Simulation summary

Crystal  Theory  Remark  Result
La$_{0.64}$Ti$_{0.36}$O$_{1.68}$ glass  r²SCAN+rVV10  a learned potential made the glass; this method failed its lab check; its conductivities tend to be low  AF thermal conductivity at 300 K 0.767 W/(m·K); heat diffusivity at 300 K 0.344 mm²/s
amorphous Si53Y30La17 oxide  r²SCAN+rVV10  a learned potential made the glass; this method failed its lab check; its conductivities tend to be low  Allen-Feldman thermal conductivity at 100 K 0.378 W/(m·K); Allen-Feldman thermal conductivity at 150 K 0.496 W/(m·K); Allen-Feldman thermal conductivity at 200 K 0.575 W/(m·K); Allen-Feldman thermal conductivity at 250 K 0.630 W/(m·K); Allen-Feldman thermal conductivity at 400 K 0.725 W/(m·K); Allen-Feldman thermal conductivity at 500 K 0.758 W/(m·K)
amorphous In61Zn30Sn9 oxide  r²SCAN+rVV10  a learned potential made the glass  high-frequency dielectric constant 4.53; static permittivity ε$_{s}$ 16.2
amorphous Ta87Zr13 oxide  r²SCAN+rVV10  a learned potential made the glass  high-frequency dielectric constant 4.26; static permittivity ε$_{s}$ 19.8
Zr$_{0.91}$Y$_{0.09}$O$_{1.955}$ glass  r²SCAN+rVV10  a learned potential made the glass  average BEC of O -2.59 e; average BEC of Y 3.99 e; average BEC of Zr 5.17 e
amorphous Hf63Zr37 oxide  r²SCAN+rVV10  a learned potential made the glass  average BEC of Hf 5.05 e; average BEC of O -2.54 e; average BEC of Zr 5.16 e
Sn$_{0.53}$Zn$_{0.22}$Si$_{0.15}$In$_{0.1}$O$_{1.73}$ glass  r²SCAN+rVV10  a learned potential made the glass  high-frequency dielectric constant 3.90; static permittivity ε$_{s}$ 13.3
Si–N–H glass (46 at.% Si, 40 at.% N and 14 at.% H, density 2.864 g/cm³)  r²SCAN+rVV10  a learned potential made the glass  high-frequency dielectric constant 6.27; static permittivity ε$_{s}$ 10.2
amorphous Ta50Si43Ti7 oxide  r²SCAN+rVV10  a learned potential made the glass  average BEC of O -2.12 e; average BEC of Si 3.83 e; average BEC of Ta 5.64 e; average BEC of Ti 4.42 e
AlLaMgO$_{x}$N$_{y}$ glass (Al:La:Mg = 60:33:7, O:N = 79:21)  r²SCAN+rVV10  a learned potential made the glass  density 4.48 g/cm3
In$_{0.55}$Zn$_{0.45}$O$_{1.28}$ glass  r²SCAN+rVV10  a learned potential made the glass; this method failed its lab check; its conductivities tend to be low  AF thermal conductivity at 300 K 0.788 W/(m·K); heat diffusivity at 300 K 0.305 mm²/s
Ge$_{0.38}$Te$_{0.62}$ glass  r²SCAN+rVV10  a learned potential made the glass  density 5.413 g/cm3; Young's modulus (Y) 22.174 GPa; average coordination number 2.755; average bond length d$_{avg}$ 2.692 Å; formation energy 0.059 eV atom⁻¹